r2SCAN+rVV10 run on OH-terminated α-Al2O3(0001) with a bridging-OH coverage of 15.3 per nm², reaction O-H* + Ta(NMe2)5 → O-Ta(NMe2)4* + HNMe2 (first ligand exchange), 1.37 nm² cell (remark: not checked against measurements; other bonds change too) finished: E(separated products) − E(separated reactants) = -0.18 eV
RPBE//rev-vdW-DF2 run on I loss from Ta(NH2)I4* to give Ta(NH2)I3* and I* on the N-terminated (10-11) facet of epsilon-TaN (remark: this method puts whole depositions too far uphill) finished: reaction energy at infinite separation of the adsorbed species = -1.15 eV